Calculated properties

Sr₂YMn₃O₈ (space group P4/mmm, #123) | r²SCAN+U | average Bader charge of Sr 1.62 e | average Bader charge of Y 2.24 e | average Bader charge of Mn 1.74 e | average Bader charge of O -1.34 e
Mn2Pd5Zn (space group Pbam) | r²SCAN | average Bader charge of Mn 0.93 e | average Bader charge of Pd -0.46 e | average Bader charge of Zn 0.43 e
GdAu2 (space group I4/mmm) | r²SCAN | average Bader charge of Gd 1.68 e | average Bader charge of Au -0.84 e
ScHfPt₄Ga₂ (space group P6̄m2, #187) | r²SCAN | average Bader charge of Sc 1.73 e | average Bader charge of Hf 1.97 e | average Bader charge of Pt -1.24 e | average Bader charge of Ga 0.63 e
Ag₆OsF₁₂ (space group R3̄, #148) | r²SCAN | average Bader charge of Ag 0.90 e | average Bader charge of Os 2.66 e | average Bader charge of F -0.67 e
Zn₂Sc₂O₅ (space group R3m, #160) | r²SCAN | average Bader charge of Zn 1.29 e | average Bader charge of Sc 2.09 e | average Bader charge of O -1.35 e
C₄H₆CuN₈ (space group P2₁/c, #14) | r²SCAN+rVV10 | average Bader charge of Cu 1.18 e | average Bader charge of C 1.78 e | average Bader charge of N -1.37 e | average Bader charge of H 0.44 e
Ag₄OF₂ (space group I4/mmm, #139) | r²SCAN | average Bader charge of Ag 0.63 e | average Bader charge of O -1.04 e | average Bader charge of F -0.74 e
Zr₈CO₃ (space group C2/m, #12) | r²SCAN | average Bader charge of Zr 0.87 e | average Bader charge of C -2.20 e | average Bader charge of O -1.50 e
Nb₂Mn₃Ga (space group C2, #5) | r²SCAN | average Bader charge of Nb 0.62 e | average Bader charge of Mn -0.20 e | average Bader charge of Ga -0.63 e
tetragonal CsAuI3 perovskite (space group I4/mmm) | r²SCAN+rVV10 | average Bader charge of Cs 0.85 e | average Bader charge of Au 0.05 e | average Bader charge of I -0.30 e
MgNiCo3O8 (space group R-3m) | r²SCAN+U | average Bader charge of Mg 1.77 e | average Bader charge of Ni 1.39 e | average Bader charge of Co 1.65 e | average Bader charge of O -1.01 e
Pt2InAl (space group Pmmm) | r²SCAN | average Bader charge of Pt -1.49 e | average Bader charge of In 0.75 e | average Bader charge of Al 2.23 e
C₁₇H₁₅N₃S₂ (space group P1̄, #2) | r²SCAN+rVV10 | average Bader charge of C 0.13 e | average Bader charge of H 0.10 e | average Bader charge of N -1.31 e | average Bader charge of S 0.11 e
Ba₄AlSbO₈ (space group Cmmm, #65) | r²SCAN | average Bader charge of Ba 1.54 e | average Bader charge of Al 2.58 e | average Bader charge of Sb 2.98 e | average Bader charge of O -1.47 e
FeAs2O6 (space group C2/m) | r²SCAN+U | average Bader charge of Fe 1.58 e | average Bader charge of As 2.89 e | average Bader charge of O -1.23 e
Nb₄MnSi₃ (space group I4/mcm, #140) | r²SCAN | average Bader charge of Nb 0.80 e | average Bader charge of Mn 0.30 e | average Bader charge of Si -1.17 e
CoIr₂Te₆ (space group C2/m, #12) | r²SCAN | average Bader charge of Co 0.21 e | average Bader charge of Ir -0.39 e | average Bader charge of Te 0.10 e
ZrTi₆Sn₆ (space group P6/mmm, #191) | r²SCAN | average Bader charge of Zr 1.33 e | average Bader charge of Ti 0.92 e | average Bader charge of Sn -1.14 e
Tl2PuTa3O12 (space group R-3m) | r²SCAN+U | average Bader charge of Tl 0.87 e | average Bader charge of Pu 2.83 e | average Bader charge of Ta 3.07 e | average Bader charge of O -1.15 e
CsAcNb₂O₇ (space group P4/mmm, #123) | r²SCAN | average Bader charge of Cs 0.90 e | average Bader charge of Ac 2.31 e | average Bader charge of Nb 2.83 e | average Bader charge of O -1.27 e
LaTaAsO (space group P4/nmm, #129) | r²SCAN | average Bader charge of La 1.99 e | average Bader charge of Ta 0.75 e | average Bader charge of As -1.40 e | average Bader charge of O -1.34 e
MnAu₇In₂Sb₂ (space group I4/mmm, #139) | r²SCAN | average Bader charge of Mn 1.08 e | average Bader charge of Au -0.50 e | average Bader charge of In 0.70 e | average Bader charge of Sb 0.51 e
Y₆TeSe₂S₃ (space group C2/m, #12) | r²SCAN | average Bader charge of Y 1.68 e | average Bader charge of Te -1.45 e | average Bader charge of Se -1.54 e | average Bader charge of S -1.86 e